Calculated properties

- BeAg2GeTe3Se (P1), +3% biaxial strain in the (001) plane: DD-RSH-CAM theoretical minimum vertical band gap 1.355 eV
- Na2Cd2SSe2 (C2/m): RS-DDH theoretical minimum vertical band gap 2.562 eV